Computed values

rev-vdW-DF2 run on α-cristobalite SiO2(101) with 4.9 single silanols per nm², band of the Hf-O stretch of OH bonded to two Hf (mixed with the skeletal bend at Hf bonded to three Cl and two O; one mode per cell) at the reacting site after the step Hf-O-H* + HfCl4 → Hf-O-HfCl3* + HCl (earlier: HfCl4 binds at O-H and loses Cl as HCl, then H2O replaces the grafted group's Cl with OH, releasing HCl (three times)), 1.6 nm² cell (remark: the product may have lower forms) finished: mean bond distance of the stretching bonds = 2.098 Å